[r2SCAN+rVV10 shifted to the HSE06 gap] ZnSr2AsP (space group Cmc2_1, #36): n∞ = 2.94, high-frequency dielectric constant = 8.64, real refractive index (589 nm) = 3.46, optical birefringence (λ → ∞) = 0.057, birefringence Δn at 589 nm = 0.096, direct-transition absorption onset at α = 1 × 10⁴ cm⁻¹ = 1.57 eV
[r2SCAN+rVV10 shifted to the HSE06 gap] C15H13Br2MnN3 (space group P-1, #2): n∞ = 1.82, high-frequency dielectric constant = 3.31, real refractive index (589 nm) = 1.87, optical birefringence (λ → ∞) = 0.273, birefringence Δn at 589 nm = 0.308, Abbe number Vd = 21